{"compound": "2H-MoTe2:I (P63/mmc, [I] = 5.4×10²⁰ cm⁻³, 2.08% of Te sites)", "system": "non-SOC calculation, bulk layered phase, ordered array of charge-neutral dopants, undoped lattice constants from r2SCAN+rVV10", "method": "LAK on r2SCAN+rVV10 geometries", "remark": "not checked against measurements", "energy change from undoped to doped crystal for the lowest majority-spin sublevel of the conduction band minimum [eV]": -0.114, "percentage spectral weight in the lowest-lying majority-spin level of the split conduction band bottom [%]": 58, "2nd-lowest majority-spin CBM sublevel shift (doped minus undoped) [eV]": 0.017, "share of spectral weight in the second-lowest sublevel of the split CBM, majority spin [%]": 28, "energy shift with doping of the third-lowest level split from the conduction band edge (majority spin) [eV]": 0.061, "spectral weight of level 3 (third-lowest in energy) of the split conduction band edge, majority spin [%]": 9}
{"compound": "SiGe (F-43m) at 6.25% V occupancy of the Ge site (1.5×10²¹ V atoms per cm³)", "system": "ordered alloy, neutral dopants in a periodic supercell, undoped r2SCAN lattice parameters, without SOC", "method": "LAK on r2SCAN geometries", "remark": "not checked against measurements; the conduction band edge is ill-defined", "energy change from undoped to doped crystal for the lowest majority-spin sublevel of the conduction band minimum [eV]": -1.730, "percentage spectral weight in the lowest-lying majority-spin level of the split conduction band bottom [%]": 7, "2nd-lowest majority-spin CBM sublevel shift (doped minus undoped) [eV]": 0.100, "share of spectral weight in the second-lowest sublevel of the split CBM, majority spin [%]": 43, "energy shift with doping of the third-lowest level split from the conduction band edge (majority spin) [eV]": 0.470, "spectral weight of level 3 (third-lowest in energy) of the split conduction band edge, majority spin [%]": 41}
{"compound": "Fd-3m Ge_(1−x)S_x with x = 0.781% (3.4×10²⁰ substitutional S atoms per cm³)", "system": "neutral dopants in a periodic supercell, undoped r2SCAN lattice parameters, without SOC, CBM taken at L", "method": "TASK on r2SCAN geometries", "remark": "not checked against measurements; its carriers are neither clearly free nor bound", "change in energy on doping of the lowest level arising from the conduction band edge splitting [eV]": -0.671, "spectral weight of the lowest CBM-derived level [%]": 8, "doping-induced shift of the second-lowest level of the split conduction band edge [eV]": -0.027, "unfolding weight of the second CBM sublevel in order of increasing energy [%]": 73, "3rd-lowest CBM sublevel shift (doped minus undoped) [eV]": 0.213, "SW of the third-lowest conduction-band-edge sublevel [%]": 9}
{"compound": "AlP (F-43m) at 6.25% Se occupancy of the P site (1.5×10²¹ Se atoms per cm³)", "system": "periodic neutral impurities, r2SCAN lattice of the undoped host, spin-orbit coupling neglected", "method": "TASK on r2SCAN geometries", "remark": "not checked against measurements", "change in energy on doping of the lowest level arising from the conduction band edge splitting [eV]": -0.375, "spectral weight of the lowest CBM-derived level [%]": 33, "doping-induced shift of the second-lowest level of the split conduction band edge [eV]": -0.006, "unfolding weight of the second CBM sublevel in order of increasing energy [%]": 66}
{"compound": "V-doped Ge (Fd-3m, 3.12 at.% substitutional V, 1.4×10²¹ cm⁻³)", "system": "neutral dopants in a periodic supercell, undoped r2SCAN lattice parameters, without SOC, CBM taken at L", "method": "HSE06 on r2SCAN geometries", "remark": "not checked against measurements", "energy change from undoped to doped crystal for the lowest majority-spin sublevel of the conduction band minimum [eV]": 0.022, "percentage spectral weight in the lowest-lying majority-spin level of the split conduction band bottom [%]": 63, "2nd-lowest majority-spin CBM sublevel shift (doped minus undoped) [eV]": 0.543, "share of spectral weight in the second-lowest sublevel of the split CBM, majority spin [%]": 12}
{"compound": "AlAs (F-43m) at 6.25% Si occupancy of the As site (1.4×10²¹ Si atoms per cm³)", "system": "periodic neutral impurities, r2SCAN lattice of the undoped host, spin-orbit coupling neglected", "method": "LAK on r2SCAN geometries", "remark": "not checked against measurements", "change in energy on doping of the lowest level arising from the conduction band edge splitting [eV]": 0.043, "spectral weight of the lowest CBM-derived level [%]": 67, "doping-induced shift of the second-lowest level of the split conduction band edge [eV]": 0.137, "unfolding weight of the second CBM sublevel in order of increasing energy [%]": 33}
{"compound": "GaSb (F-43m) with C on 1.56% of the Ga sites (2.7×10²⁰ cm⁻³)", "system": "periodic array of neutral dopants, at the undoped r2SCAN+rVV10 lattice, no spin-orbit coupling", "method": "r²SCAN", "remark": "not checked against measurements; the conduction band edge is ill-defined", "change in energy on doping of the lowest level arising from the conduction band edge splitting [eV]": -0.697, "spectral weight of the lowest CBM-derived level [%]": 22, "doping-induced shift of the second-lowest level of the split conduction band edge [eV]": 0.081, "unfolding weight of the second CBM sublevel in order of increasing energy [%]": 67, "3rd-lowest CBM sublevel shift (doped minus undoped) [eV]": 0.356, "SW of the third-lowest conduction-band-edge sublevel [%]": 7}
{"compound": "InP (F-43m) at 6.25% N occupancy of the P site (1.2×10²¹ N atoms per cm³)", "system": "without spin-orbit coupling, r2SCAN+rVV10 cell size and shape kept as before doping, periodically spaced neutral dopants", "method": "TASK on r2SCAN geometries", "remark": "not checked against measurements", "change in energy on doping of the lowest level arising from the conduction band edge splitting [eV]": -0.712, "spectral weight of the lowest CBM-derived level [%]": 73, "doping-induced shift of the second-lowest level of the split conduction band edge [eV]": 1.031, "unfolding weight of the second CBM sublevel in order of increasing energy [%]": 18}
{"compound": "4H-SiC (P63mc) with Cd on 1.56% of the C sites (7.6×10²⁰ cm⁻³)", "system": "periodic array of neutral dopants, site beside 4 Si (hexagonal), at the undoped r2SCAN lattice, site symmetry 3m, no spin-orbit coupling", "method": "r²SCAN", "remark": "not checked against measurements", "change in energy on doping of the lowest minority-spin level arising from the splitting of the conduction band edge [eV]": -1.050, "spectral weight of the lowest level of the split conduction band edge (minority spin) [%]": 8, "dopant-induced shift ΔE of the second-lowest sublevel of the minority-spin conduction-band edge [eV]": 0.027, "spectral weight of the second-lowest CBM-derived level (minority spin) [%]": 17, "minority-spin shift of the third-lowest conduction-band-edge sublevel upon doping [eV]": 0.079, "SW of the third-lowest conduction-band-edge sublevel, minority spin [%]": 63}
{"compound": "InAs (F-43m) with F on 3.12% of the As sites (5.6×10²⁰ cm⁻³)", "system": "periodic array of neutral dopants, at the undoped r2SCAN+rVV10 lattice, site symmetry mm2, no spin-orbit coupling", "method": "LAK on r2SCAN geometries", "remark": "not checked against measurements", "change in energy on doping of the lowest level arising from the conduction band edge splitting [eV]": -1.368, "spectral weight of the lowest CBM-derived level [%]": 11, "doping-induced shift of the second-lowest level of the split conduction band edge [eV]": 0.246, "unfolding weight of the second CBM sublevel in order of increasing energy [%]": 76}
{"compound": "AlAs (F-43m) at 6.25% Ge occupancy of the As site (1.4×10²¹ Ge atoms per cm³)", "system": "periodic neutral impurities, r2SCAN lattice of the undoped host, spin-orbit coupling neglected", "method": "TASK on r2SCAN geometries", "remark": "not checked against measurements", "change in energy on doping of the lowest level arising from the conduction band edge splitting [eV]": 0.062, "spectral weight of the lowest CBM-derived level [%]": 66, "doping-induced shift of the second-lowest level of the split conduction band edge [eV]": 0.112, "unfolding weight of the second CBM sublevel in order of increasing energy [%]": 33}
{"compound": "BAs (F-43m) with C on 6.25% of the B sites (2.3×10²¹ cm⁻³)", "system": "periodic array of neutral dopants, at the undoped r2SCAN lattice, no spin-orbit coupling", "method": "HSE06 on r2SCAN geometries", "remark": "not checked against measurements", "change in energy on doping of the lowest level arising from the conduction band edge splitting [eV]": -0.262, "spectral weight of the lowest CBM-derived level [%]": 86, "doping-induced shift of the second-lowest level of the split conduction band edge [eV]": 0.639, "unfolding weight of the second CBM sublevel in order of increasing energy [%]": 12}